At the r2SCAN level, Au₃CaGe₂ in #12 shows a calculated band-gap energy of 0.0 eV.
According to r2SCAN+U, Cs2CuAuF8 in Immm has a mean Bader charge on cesium atoms of 0.95 e, a mean Bader charge on copper atoms of 1.56 e, a mean Bader charge on gold atoms of 1.53 e and a mean Bader charge on fluorine atoms of -0.62 e.
According to r2SCAN+rVV10, Y₄Sb₂AsTe in #10 has an orbital-resolved DOS at EF for Te 5p (eV⁻¹ per Te atom) of 0.054.
At the r2SCAN+rVV10 level, NbFr₂IBr₅ in #107 shows an average volume per atom of 37 Å^3/atom.